First-principles data

Within PBEsol, polar orthorhombic Hf<sub>0.5</sub>Zr<sub>0.5</sub>O<sub>2</sub> (Pca2₁) with N on 3.12% of anion sites, charge-compensated by vacancies on 1.56% of O sites ((111) film at -2% biaxial strain, one quasi-random Hf16Zr16O61N2 cell, single domain, axis 1 the long one and 3 along the polarization as counted from fluorite) (remark: not checked against measurements) is found to have an effective piezoelectric coefficient d<sub>33</sub>,f of a clamped film along the film normal of -2.58 pm/V.
Within HSE06, polar orthorhombic (Pca21) Hf0.5Zr0.5O2 with Sc on 9.38% of the cation sites and V on 9.38% of the cation sites (stress-free, one quasi-random Hf13Zr13Sc3V3O64 cell, single domain, axis 1 the long one and 3 along the polarization as counted from fluorite) (remark: not checked against measurements; functionals disagree widely) is found to have an effective d33,f of a film clamped by its substrate, along c of -2.00 pm/V.
Within r2SCAN, polar orthorhombic Hf<sub>0.5</sub>Zr<sub>0.5</sub>O<sub>2</sub> (space group 29) with cation-site Sr at 6.25% and compensating O vacancies on 3.12% of the O sublattice ((001) film at +2% biaxial strain, one quasi-random Hf15Zr15Sr2O62 cell, single domain, axis 1 the long one and 3 along the polarization as counted from fluorite) (remark: not checked against measurements) is found to have an effective piezoelectric coefficient d<sub>33</sub>,f of a clamped film along the film normal of -6.31 pm/V.
Within PBEsol, polar orthorhombic HfO<sub>2</sub> (Pca2₁) with N on 3.12% of anion sites, charge-compensated by vacancies on 1.56% of O sites ((001) film at 0% biaxial strain, Hf32O61N2 cell, single domain, axis 1 the long one and 3 along the polarization as counted from fluorite) (remark: not checked against measurements) is found to have an effective piezoelectric coefficient d<sub>33</sub>,f of a clamped film along the film normal of -2.63 pm/V.